DFT (r2SCAN) gives wurtzite GaN with 12.5% Mg and 12.5% Ge on the cation sublattice (zero stress, single Ga36Mg6Ge6N48 SQS, monodomain state) (remark: not checked against measurements) a piezoelectric stress coefficient e33 of 0.79 C m⁻², a piezoelectric stress coefficient e31 of -0.41 C m⁻², a piezoelectric stress coefficient e15 of -0.28 C m⁻² and an effective thin-film piezoelectric coefficient e31,f of -0.61 C m⁻².
DFT-PBEsol gives wurtzite ZnO with 25% Li and 25% Sc on the cation sublattice (zero stress, single Zn24Li12Sc12O48 SQS, monodomain state) (remark: not checked against measurements) a piezoelectric stress coefficient e33 of 2.71 C m⁻², a piezoelectric stress coefficient e31 of -0.53 C m⁻², a piezoelectric stress coefficient e15 of -0.27 C m⁻² and an effective thin-film piezoelectric coefficient e31,f of -3.02 C m⁻².